Computed values

r²SCAN+D3(BJ) predicts that a two-dimensional crystal of Bi$_{2}$OS$_{2}$ (P4/nmm) (1L) has an average distance from each atom to its closest neighbor of 2.491 Å, an out-of-plane distance between the outermost atoms of 10.93 Å and a unit cell dimension a of 3.938 Å.
LDA predicts that YBiSe2 (P4/mmm) has an average DOS within approximately ±0.4 eV of the Fermi level of 0.585 states/eV per atom.
PBEsol predicts that a (0001) slab of hcp cobalt metal (film thickness 11.9 Å) has a net magnetization of 1.61 μB per atom.
r²SCAN gives Al$_{3}$P$_{2}$As (P3m1) a unit cell dimension a of 3.920 Å and a lattice parameter c of 9.603 Å.
PBEsol gives Mo$_{2}$Nb (P$\bar{3}$m1) a unit cell dimension a of 4.474 Å and a lattice parameter c of 2.761 Å.
In the lab, TiSi2 (Fddd) shows a work function of 4 eV. LDA predicts that a (100) slab of C49 titanium disilicide (Cmcm) (film thickness 3.5 Å) has an electron work function of 4.58 eV.
PET-MAD-S 1.6 (machine-learned potential) predicts that MoZrN$_{2}$ (P$\bar{6}$m2) has a Voigt–Reuss–Hill shear modulus of 144.7 GPa, a Hill-averaged Young's modulus of 362.8 GPa, an elastic constant C$_{11}$ of 435.1 GPa, an elastic constant C$_{12}$ of 179.0 GPa, an elastic constant C$_{13}$ of 121.0 GPa and an elastic constant C$_{33}$ of 499.5 GPa.
r²SCAN+rVV10 gives a (100) slab of Ti$_{5}$ZrN$_{6}$ (C2/m) (film thickness 12.8 Å) an electron work function of 2.92 eV.
LDA predicts that a two-dimensional crystal of NiPtO$_{4}$ (C2/m) (1L) has an EA of 7.11 eV.
LDA predicts that a (010) slab of ordered Hf$_{0.5}$Ti$_{0.5}$Si (P2$_{1}$/m) (film thickness 7.3 Å) has an average distance from each atom to its closest neighbor of 2.468 Å, a z$_{max}$ − z$_{min}$ of the slab's atomic positions of 5.682 Å and a separation of the closest pair of atoms of 2.350 Å.
HSE06 gives ordered InSb$_{0.75}$As$_{0.25}$ (P$\bar{4}$3m) a computed electronic band gap of 0.00 eV.
PBEsol predicts that a (110) slab of half-Heusler NiDySb (film thickness 4.4 Å) has an average distance from each atom to its closest neighbor of 2.531 Å, a z$_{max}$ − z$_{min}$ of the slab's atomic positions of 2.436 Å and a separation of the closest pair of atoms of 2.508 Å.